Compound & Symmetry & Case & Functional & Remark & Result \\
\hline
InGaZnO4 & P2/m & Li on Zn's site next to Sn on Ga's site, Ga and Zn ordered in rows, charge 0, atom: Sn with 5 O at 1.97 to 2.08 Å, part of the defect & HSE06 ΔSCF on r2SCAN geometries & such values missed their lab check, which had only other elements & ΔE$_{B}$(Sn 3d) relative to Sn_Ga (q = +1) -0.48 eV \\
wurtzite GaN & P63mc & F on N's site next to Sn on Ga's site, charge +1, atom: Sn with 3 N at 2.12 Å and 1 F at 2.75 Å, part of the defect & HSE06 ΔSCF on r2SCAN geometries & such values missed their lab check, which had only other elements & ΔE$_{B}$(Sn 3d) relative to Sn_Ga (q = +1) -1.13 eV \\
monoclinic HfO$_{2}$ & - & nearest-neighbor Al$_{\mathrm{Hf}}$–Sn$_{\mathrm{Hf}}$ pair, charge -1, atom: Sn with 7 O at 2.04 to 2.60 Å, part of the defect & HSE06 ΔSCF on r2SCAN geometries & such values missed their lab check, which had only other elements & ΔE$_{B}$(Sn 3d) relative to Sn_Hf (q = 0) -0.10 eV \\
wurtzite ZnO & P63mc & F on O's site next to Sn on Zn's site, charge +1, atom: Sn with 3 O at 2.09 to 2.10 Å, part of the defect & r2SCAN ΔSCF & such values missed their lab check, which had only other elements & ΔE$_{B}$(Sn 3d) relative to Sn_Zn (q = +2) -1.67 eV; initial-state contribution to the Sn 3d core-level shift relative to substitutional Sn on the Zn site in charge state +2 -1.49 eV; final-state relaxation contribution to the Sn 3d BE shift (reference: Sn on the Zn sublattice at charge +2) -0.18 eV \\
hexagonal La2O3 & P-3m1 & Sn on La's site, charge -1, atom: Sn with 4 O at 2.19 to 2.30 Å, part of the defect & PBEsol ΔSCF on r2SCAN geometries & such values missed their lab check, which had only other elements & ΔE$_{B}$(Sn 3d) relative to Sn_La (q = +1) -0.75 eV \\
rutile SnO$_{2}$ & P4$_{2}$/mnm & nearest-neighbor N$_{\mathrm{O}}$–V$_{\mathrm{O}}$ pair, charge +1, atom: Sn with 1 N at 1.99 Å and 4 O at 1.99 to 2.07 Å, 2.0 Å from the defect & r2SCAN ΔSCF & such values missed their lab check, which had only other elements & Sn 3d XPS chemical shift relative to the defect-free host 0.31 eV; initial-state contribution to the Sn 3d core-level shift relative to the perfect crystal 0.48 eV; final-state term of the Sn 3d CLS (referenced to the defect-free bulk) -0.17 eV \\
diamond cubic Si & Fd-3m & Sn on Si's site next to interstitial N, charge -1, atom: Sn with 4 Si at 2.55 to 2.61 Å, part of the defect & HSE06 ΔSCF on r2SCAN geometries & such values missed their lab check, which had only other elements; one k-point can split like atoms by about 0.3 eV & ΔE$_{B}$(Sn 3d) relative to Sn_Si (q = 0) -0.08 eV \\
amorphous SiO2 on rutile SnO2(101) & - & Sn atom (bonded to 6 O at 2.04 to 2.09 Å; 6.5 Å into the rutile SnO2 from the interface) in a stack & HSE06 ΔSCF & atoms' shifts narrowly missed their lab check; one small model of the interface & core-level Sn 3d binding-energy shift (relative to the mean line inside the rutile SnO2) -0.09 eV \\
alpha-SnO & P4/nmm & nearest-neighbor H$_{\mathrm{i}}$–H$_{\mathrm{i}}$ pair, charge +2, atom: Sn with 3 O at 2.11 to 2.22 Å, 2.5 Å from the defect & PBEsol ΔSCF on r2SCAN geometries & such values missed their lab check, which had only other elements & Sn 3d XPS chemical shift relative to the defect-free host 0.44 eV \\
MgO & Fm-3m & Sn on Mg's site, charge 0, atom: Sn with 6 O at 2.30 to 2.31 Å, part of the defect & r2SCAN ΔSCF & such values missed their lab check, which had only other elements & ΔE$_{B}$(Sn 3d) relative to Sn_Mg (q = +2) -2.76 eV; initial-state contribution to the Sn 3d core-level shift relative to substitutional Sn on the Mg site in charge state +2 -2.38 eV; final-state relaxation contribution to the Sn 3d BE shift (reference: Sn on the Mg sublattice at charge +2) -0.38 eV \\
low quartz (SiO$_{2}$) & - & nearest-neighbor Sn$_{\mathrm{Si}}$–Cu$_{\mathrm{i}}$ pair, charge +1, atom: Sn with 4 O at 1.89 to 1.99 Å, part of the defect & PBEsol ΔSCF on r2SCAN geometries & such values missed their lab check, which had only other elements & ΔE$_{B}$(Sn 3d) relative to Sn_Si (q = 0) 1.04 eV \\
zincblende GaAs & - & Sn$_{\mathrm{As}}$ defect, charge -1, atom: Sn with 4 Ga at 2.53 to 2.54 Å, part of the defect & r2SCAN ΔSCF & such values missed their lab check, which had only other elements; one k-point can split like atoms by about 0.3 eV & ΔE$_{B}$(Sn 3d) relative to Sn_Ga (q = +1) -2.44 eV; initial-state contribution to the Sn 3d core-level shift relative to substitutional Sn on the Ga site in charge state +1 -2.29 eV; final-state relaxation contribution to the Sn 3d BE shift (reference: Sn on the Ga sublattice at charge +1) -0.15 eV \\